{"compound": "Ru", "space_group": "Fm-3m", "system": "Se_Ru at the (111) intrinsic stacking fault", "method": "r2SCAN (VASP)", "remark": "not checked against measurements; the reference site may not be converged", "segregation energy at the site closest to the fault plane (negative = bound) [eV]": 0.675, "ΔE_seg (most favorable site near the fault, negative = segregation favored) [eV]": -0.014}